Simulation summary

Formula; Space group; Case; Functional; Remark; Result
gas-phase reaction GeMe3(NEtMe) → GeHMe3 + MeN=CHMe; -; -; CCSD(T)//PBE0-D3(BJ); not checked against measurements; activation enthalpy at 298 K (one step) 317.3 kJ/mol
MoH2Cp2 adsorbed on Mo(110) precovered with 1.1 (Cp) per nm²; -; surface cell area 1.75 nm²; rev-vdW-DF2; it may split as it lands; "net Bader charge on the adsorbate -1.61 e; work function change on adsorption -0.58 eV; highest harmonic wavenumber of the adsorbate 3148 cm-1"
sapphire (Al2O3); -; P_{Al}, charge +1, spin 1/2, about C3 symmetry, nucleus: O with 4 Al at 1.85 to 2.00 Å, 4.15 Å from the atom with the most spin, mean of 3 alike; HSE06; this charge is never the stable one; "principal ¹⁷O hyperfine value (smallest in size) -3.32 MHz; principal ¹⁷O hyperfine value (middle in size) -3.33 MHz; principal ¹⁷O hyperfine value (largest in size) -5.05 MHz; core-polarization part of the isotropic ¹⁷O hyperfine coupling 0.33 MHz"
bare Ru(0001); -; "band of the C-H stretch of CH2 bonded to C and three Ru (the lower in wavenumber of 2 such; one mode per cell) at the reacting site before the step Et* + H* → C2H6 (earlier: C2H6 dissociates at a bond to H), 1.0 nm² cell"; PBEsol; -; mean length of the stretching bonds 1.193 Å
SrSi2; No. 212; cell and coordinates from the r²SCAN meta-GGA; r²SCAN + SOC + Boltzmann transport with a constant mean free path; "the same calculation in r2SCAN missed its lab check; its Fermi surface is small, so slight doping could change this greatly; it has a gap, or nearly one, in some functional, so may be no metal"; "apparent carrier density from the size of the mean Hall coefficient at 295 K 0.0265 ×10²² cm⁻³; Hall mobility at 295 K per nm of mean free path 8.54 cm²/(V s)"
InGaZnO4; No. 10; N_{i}, cation-ordered cell, M = 0 μB at charge +3, M = 1 μB at charge +2; r²SCAN; an unsure charge correction; "mass-weighted displacement ΔQ between the charge states (+3/+2) 3.15 amu^½ Å; largest displacement of an atom between the charge states (+3/+2) 0.14 Å"
NH3-assisted hydrolysis of the Ge–Si bond in the SiGe cluster model Ge(SiH3)(OH)2-SiH3 in aqueous solution; -; 3 added explicit waters, c(etchant) = 1 mol/L, along the associative path; r²SCAN-D4/SMD//B3LYP-D4; "this method missed its lab check; ωB97M-V's barriers for Ge and SiGe are far above those from measured etch rates"; "Gibbs energy barrier at 25 °C (largest rise from the reactants or any minimum reached first) 100.9 kJ/mol; log10 of the Eyring rate per bond in s⁻¹ (25 °C, 1 mol/L of etchant) -4.9"
Ruddlesden-Popper Ba2ZrO4; -; -; DD-PBE0 on r²SCAN+rVV10 geometries; functionals give different space groups; theoretical band gap 5.11 eV
β-Si3N4(0001) with NH2 and NH coverages of 6.0 and 6.0 nm⁻²; -; band of the antisymmetric N-H stretch of hydrogen-bonded NH2 bonded to Si (one mode per cell) at the reacting site after the step Mo(CO)6 → Mo(CO)5* + CO, cell area 1.5 nm²; rev-vdW-DF2; "not checked against measurements; the product may have lower forms"; infrared intensity (per cell, field normal to the surface) 24 km/mol
wurtzite GaN; No. 186; nearest-neighbor B_{Ga}–Vac_{Ga} pair, total spin moment of 1 μB in the -2 charge state and 0 μB in the -3 charge state; HISS; -; "mass-weighted displacement ΔQ between the charge states (-2/-3) 1.61 amu^½ Å; largest displacement of an atom between the charge states (-2/-3) 0.12 Å"
O3 adsorbed at the bare (110) facet of GaAs; -; 0.74 intact molecules per nm²; r²SCAN+rVV10; "this method missed its lab check; at best metastable, as a reacted form is lower in r2SCAN+rVV10; a bond of the surface opens"; adsorption energy (negative if bound) -2.38 eV
polar orthorhombic (Pca21) HfO2 with Al on 6.25% of the cation sites and compensating vacancies on 1.56% of the O sites; -; (111) film at 0% biaxial strain, one quasi-random Hf30Al2O63 cell, single domain, axis 1 the long one and 3 along the polarization as counted from fluorite; r²SCAN+rVV10; not checked against measurements; "elastic constant C11 336 GPa; elastic constant C22 400 GPa; elastic constant C33 406 GPa; elastic constant C23 133 GPa; elastic constant C13 98 GPa; elastic constant C12 130 GPa"